HSE06 predicts that BaMoS4 (I4_1/a) has a cell length a of 6.457 Å, a c lattice constant of 16.48 Å, a density of 3.495 g/cm3, a mean NN distance of 2.352 Å, a min. S–1NN distance of 2.174 Å and a distance from S to its farthest first-shell neighbor of 2.174 Å. vdW-DF-C09 predicts that cubic barium zirconium oxide has a calculated band gap of 3.1 eV. As measured, it has a band gap of 5.3 eV (cubic perovskite). r²SCAN+rVV10 gives FeTa2TeS5 (Cm) a formation enthalpy of -0.9 eV/atom. HSE06 gives SrCaCu4O4 (I-4m2) a cell length a of 5.415 Å, a c lattice constant of 9.652 Å, a density of 5.233 g/cm3, a mean NN distance of 1.949 Å, a min. Ca–1NN distance of 2.292 Å and a distance from Ca to its farthest first-shell neighbor of 2.292 Å. PBEsol gives NbV4Co (F-43m) a formation enthalpy of 0.2 eV/atom. HSE06 gives Mo4SiGe (Pmc21) a formation enthalpy of 0.0 eV/atom. LDA predicts that Mg2ZnO3 (I4/mmm) has an atomic volume of 9 Å^3/atom. optB88-vdW predicts that LiAgCu4Ga2S8 (Amm2) (at 10 GPa) has a calculated band gap of 0.0 eV. TASK predicts that Cs2AuSb (Cmcm) has a CBM effective mass of 0.67 m0. HLE16 predicts that Al2TeO6 (P-31m) has a hole effective mass (harmonic mean over directions) of 1.070 m0. HSE03 predicts that Mn5Pb2Al (I4/mmm) (remark: doubtful: it relaxed to a cell whose proportions differ from the given one's by over 8%) has a S-wave velocity of the polycrystalline material of 1.479 km/s and a Debye temperature from elastic wave velocities of 181.7 K. r²SCAN+rVV10 gives ScNi2Zn (P4/mmm) an atomic volume of 13 Å^3/atom. HSE06 gives TiRuAl5 (P4/mmm) ((001) in-plane biaxial strain of -1%) a calculated band gap of 0.0 eV. r2SCAN gives a sheet of SnS2 (-2.4% biaxial strain in its plane) a CBM effective mass of 0.37 m0. SOGGA gives CsScSe2 (C2/c) an atomic volume of 37 Å^3/atom. PBEsol predicts that Ti4CuNi (P4/mmm) (at 2 GPa) has a density of states N(E) averaged over approximately E_F ± 0.2 eV of 0.613 states/eV per atom. MS-PBEl gives Zr5Cu3 (P4/mmm) an atomic volume of 19 Å^3/atom. SevenNet-0 (machine-learned potential) gives Cs2InF5 (P4/mmm) ((001) plane strained biaxially by +1.5%, remaining dimensions unchanged) a ΔE vs. the undeformed cell of 1.055 meV atom⁻¹ and an avg. in-plane stress (+ = tension) of 0.440 GPa. LDA gives NbVRu3Pb2 (R3m) a calculated band gap of 0.0 eV. MS-B86bl predicts that PdCo3GeSi3 (R3) (at 5 GPa) has a calculated band gap of 0.0 eV. WC gives Fe3Mo (Pm-3n) (fixed CrFe3 cell) a magnetic moment of 1.4 μB per atom. r2SCAN gives CsCl-type cobalt monosilicide (AFM, alternating (111) planes) a magnetic moment of 0.0 μB per atom. r²SCAN+rVV10 predicts that Ge2As2Te5 (P-3m1) (uniaxially strained by +1.5% along [0001]) has a cell length a of 4.105 Å, a c lattice constant of 17.13 Å, a density of 6.198 g/cm3, a mean NN distance of 2.888 Å, a min. As–1NN distance of 2.829 Å and a distance from As to its farthest first-shell neighbor of 3.021 Å. In the lab, unstrained Ge2As2Te5 (trigonal, P-3m1) shows a = 4.084, c = 17.01 Å and a density of 6.3 g/cm³ (X-ray density). r2SCAN predicts that NaSrHfNbO6 (F-43m) (+2% biaxial strain in the (001) plane) (remark: doubtful) has a hole effective mass (harmonic mean over directions) of 1.498 m0. PBEsol predicts that CaAg2PbSSe3 (P1) (at 0.5 GPa) has a density of states N(E) averaged over approximately E_F ± 0.2 eV of 0.487 states/eV per atom. r²SCAN+D3(BJ) predicts that auric chloride (AuCl3) (P2_1/c) (at 4 GPa) has a distance from Au to its farthest first-shell neighbor of 2.342 Å and a change in cell volume of -15.48 %. PET-MAD-S 1.6 (machine-learned potential) gives Zr2PdZn (Fm-3m) a C11 of 94.40 GPa, a C12 of 126.6 GPa and a C44 of 32.89 GPa. PBEsol+DMFT gives CrZn12 (Im-3) (remark: not the ground state) a calculated band gap of 0.0 eV. HSE06 predicts that Zn4Te3S (Amm2) has a density of 5.042 g/cm3, a mean NN distance of 2.515 Å, a cell length a of 4.235 Å, a unit-cell edge length b of 10.44 Å, a c lattice constant of 10.08 Å and a mean bond length between the Zn site and its 4 nearest neighbours of 2.590 Å. rVV10 predicts that C10H8Br2F2N2Pd (P-1) (at 0.5 GPa) (remark: doubtful) has a CBM effective mass of 1.88 m0. HSE06 predicts that BaSrCdLaTe4 (P2/m) has a formation enthalpy of -1.5 eV/atom. r2SCAN predicts that PbHfSiO5 (C2/c) ((100) in-plane biaxial strain of +1.5%) (remark: doubtful) has a CBM effective mass of 1.43 m0.